Simulation summary

Formula & Space group & System & Method & Computed band gap [eV] \\
\hline
YGaN2 & P3m1 & - & GW (G0W0 from PBE) & 1.64 \\
GeS & - & two-dimensional (2D) nanosheet, on the lattice of GeSe & LDA & 1.61 \\